First-principles data

Compound; Symmetry; System; Functional; Lattice thermal conductivity within one 100 nm grain (a) [W/(m K)]; Lattice thermal conductivity within one 100 nm grain (b) [W/(m K)]; Lattice thermal conductivity within one 100 nm grain (c) [W/(m K)]
monoclinic Ca₂Zn₂P₃; #12; at 300 K; r2SCAN meta-GGA; 1.7; 3.3; 1.9